Task: estimate the HSE06 result for Br1 Lu1 Se1 (space group Pmmn).
Answer: calculated E$_g$ (direct) 3.12 eV

Q: What does HSE06 give for Li2Sr2W3O12 (space group R32)?
A: The calculated E$_g$ (direct) is 6.42 eV, the theoretical density is 4.19 g/cm^3 and the energy relative to the most stable decomposition products is 132 meV atom⁻¹.

Q: What does HSE06 give for Ba2 Cl6 Ra1 (space group P$\bar{3}$m1)?
A: The calculated E$_g$ (direct) is 6.85 eV.

Task: estimate the HSE06 result for KSbO$_3$ (potassium metaantimonate) (space group R$\bar{3}$).
Answer: calculated E$_g$ (direct) 4.59 eV

Task: estimate the HSE06 result for K2Cr4O13 (space group C2).
Answer: calculated E$_g$ (direct) 3.35 eV

Q: What does PBE give for NbCoSn half-Heusler?
A: The calculated E$_g$ (direct) is 1.30 eV.

Q: What does HSE06 give for Au1 Ba1 F1 (space group P4/nmm)?
A: The calculated E$_g$ (direct) is 2.01 eV and the calculated band gap with SOC is 1.57 eV.

Q: What does HSE06 give for Bi1 Na1 Te2 (space group R$\bar{3}$m)?
A: The calculated E$_g$ (direct) is 1.88 eV.

Task: estimate the HSE06 result for Cs3 Rb3 S2 Se1 (space group P$\bar{6}$2m).
Answer: calculated E$_g$ (direct) 2.88 eV

Q: What does HSE06 give for Cu1 Ga1 Te4 Zn2 (space group Pmn2$_1$)?
A: The calculated E$_g$ (direct) is 1.82 eV.

Task: estimate the HSE06 result for LiTaF$_6$ (lithium hexafluorotantalate) (space group Fm$\bar{3}$m).
Answer: calculated E$_g$ (direct) 8.55 eV, theoretical density 4.09 g/cm^3 and energy relative to the most stable decomposition products -87 meV atom⁻¹

Q: What does HSEsol give for Ag1 N2 P1 (space group I$\bar{4}$2d)?
A: The calculated E$_g$ (direct) is 4.22 eV, the theoretical density is 6.45 g/cm^3 and the energy relative to the most stable decomposition products is 111 meV atom⁻¹.